Simulation summary

DFT-r2SCAN gives a neutral Co-on-Al antisite (CoAl) (next to 6 Al, 4 Co, 2 Ni and 2 Rh) in Rh-Co-Ni-Al compound RhCo2Ni3Al6 (Amm2, no. 38) (supercell size: 24 atoms, reference: pure elements) (remark: doubtful: the cells may be in different spin or electronic states, so their differences needn't come from the stated change) a defect formation energy of 1.3 eV.

DFT (LDA) gives As incorporated on the Te sublattice (AsTe) (site 1 of 3) in Cd4Hg4S5Te3 (Pm, no. 6) (1-in-6 replacement) (remark: doubtful: the moment doesn't fit the electron count, so bands are partly filled on this k-mesh) a theoretical gap between filled and empty levels of 0.000 eV.

DFT-r2SCAN gives a neutral Sb-on-Ti antisite (SbTi) in Hf3Ti2Sb3 (hafnium titanium antimonide) (P63/mcm, no. 193) (32 atoms/cell) a density of states within about 0.4 eV of the Fermi level of 0.731 states/eV per atom.

HISS predicts that the (11-20) surface of MgZn2P2 (P-3m1) (5.9 Å film) has a theoretical band gap of 1.5 eV.

OFR2 predicts that P incorporated on the Al sublattice (PAl) in α-silver aluminum oxide (1-in-7 replacement) (remark: doubtful: it includes the strain energy of another functional's geometry) has a substitution energy of 5.2 eV.

DFT-PBEsol gives NaSnF2Cl (110) (P21/m, no. 11) (10.0 Å thick) a theoretical band gap of 3.7 eV.

DFT-r2SCAN gives the (101) surface of Sc4ZrAg5 (P4/mmm) (9.9 Å film) a work function of 3.5 eV.

DFT-HSE06 gives Se incorporated on the P sublattice (SeP) (5-fold site) in La2Ir2Pt2P3 (lanthanum iridium platinum phosphide) (I-4m2, no. 119) (1-in-12 replacement) a density of states within about 0.4 eV of the Fermi level of 0.257 states/eV per atom.

r2SCAN+rVV10 predicts that TiPt3Te8 (titanium platinum telluride) (P-3m1, no. 164) has a density of states within about 0.4 eV of the Fermi level of 0.474 states/eV per atom.

rev-vdW-DF2 gives the (110) surface plane of Ti-Ir compound Ti3Ir (Fm-3m, no. 225) (8.8 Å thick) (remark: doubtful: it includes the strain energy of another functional's geometry) a surface energy of 2.3 J/m².

HISS predicts that a neutral O vacancy in ScMnAsO (P4/nmm) (32-atom cell) (remark: doubtful) has a net spin moment of the cell of 35.97 μB.

BEEF-vdW predicts that Zn substituting for Ge in VMo4GeSi2 (C2/c) (1 in 4) (remark: doubtful: it includes the strain energy of another functional's geometry) has a substitution energy of 0.0 eV.